First-principles data

Compound, System, Theory, Remark, Change in the electron barrier on polarization switching (pointing away from the electrode minus toward it) [eV]
Pca2_1 ZrO2(001) ferroelectric capacitor with Ni-terminated NiSi2(001) electrodes under short-circuit boundary conditions, "8 cation planes thick, fluorite-type NiSi2 strained to fit the film, abrupt single-domain model, polarization counted from cubic fluorite", PBEsol with a finer k-mesh on r²SCAN+rVV10 geometries, the same calculation in r2SCAN+rVV10 missed its lab check; the electrode is strained by up to 5.8%; includes any change in the interface's bonding, -0.54
a shorted capacitor of wurtzite Zn0.67Mg0.33O (0001) between N-ended WN(0001) electrodes, "8 cation planes thick, ordered alloy with zigzag chains of the rarer cation, NiAs-type WN strained to fit the film, abrupt single-domain model", PBEsol on r²SCAN+rVV10 geometries, "the same calculation in r2SCAN+rVV10 missed its lab check; an electrode reconstructed; carriers spilled into the film in r2SCAN+rVV10, so barriers and fields reflect a pinned band edge, not the interface; includes any change in the interface's bonding", 0.52
slab of hexagonal wurtzite AlN(0001) in contact on both sides with the (0001) surface of short-circuited ruthenium electrodes, "8 cation planes thick, hcp Ru strained to fit the film, abrupt single-domain model, with 1/3 N added for each outermost cation at its top interface, at the bottom electrode", TASK on r²SCAN+rVV10 geometries, the same calculation in r2SCAN+rVV10 missed its lab check; includes any change in the interface's bonding, -0.08
short-circuited Pt(111)/Hf0.5Zr0.5O2(111)/Pt(111) capacitor with the film in the ferroelectric Pca2_1 phase, "6 cation planes thick, ordered alloy, fcc Pt strained to fit the film, abrupt single-domain model, polarization counted from cubic fluorite, with 1/2 O removed for each outermost cation at its top interface, at the bottom electrode", LDA on r²SCAN+rVV10 geometries, the same calculation in r2SCAN+rVV10 missed its lab check; an electrode reconstructed; includes any change in the interface's bonding, 0.06
short-circuited TiN(111)/Hf0.5Zr0.5O2(001)/TiN(111) capacitor with a polar Pca2_1 film and Ti-terminated electrodes, "8 cation planes thick, ordered alloy, rock-salt TiN strained to fit the film, abrupt single-domain model, polarization counted from cubic fluorite, with Al in place of the metal of the electrode's first plane at its top interface, at the top electrode", TASK on r²SCAN+rVV10 geometries, the same calculation in r2SCAN+rVV10 missed its lab check; electrons in the film probably pin an interface's barrier; includes any change in the interface's bonding, 0.69
hexagonal wurtzite Al0.67Sc0.33N(0001) slab between the Ti-terminated (111) surfaces of two TiN electrodes shorted together, "8 cation planes thick, ordered alloy with zigzag chains of the rarer cation, rock-salt TiN strained to fit the film, abrupt single-domain model, with Ru in place of the metal of the electrode's first plane at its top interface, at the bottom electrode", PBEsol with a finer k-mesh on r²SCAN+rVV10 geometries, the same calculation in r2SCAN+rVV10 missed its lab check; the electrode is strained by up to 5.6%; an electrode reconstructed; includes any change in the interface's bonding, -0.90
a shorted capacitor of wurtzite Al0.67Sc0.33N (0001) between Pt(111) electrodes, "8 cation planes thick, ordered alloy with zigzag chains of the rarer cation, fcc Pt strained to fit the film, single domain, with In in place of all the outermost cations at its top interface, at the top electrode", LDA on r²SCAN+rVV10 geometries, "the same calculation in r2SCAN+rVV10 missed its lab check; a band edge is near the Fermi level in r2SCAN+rVV10, so carriers may spill into the film; an interface reacted; includes any change in the interface's bonding", -0.78
short-circuited metal-ferroelectric-metal capacitor with (001)-oriented Pca21 ZrO2 and NiAl(110) electrodes, "8 cation planes thick, CsCl-type NiAl strained to fit the film, abrupt single-domain model, polarization counted from cubic fluorite", RPBE on r²SCAN+rVV10 geometries, the same calculation in r2SCAN+rVV10 missed its lab check; the electrode is strained by up to 7.8%; an electrode reconstructed; includes any change in the interface's bonding, 0.19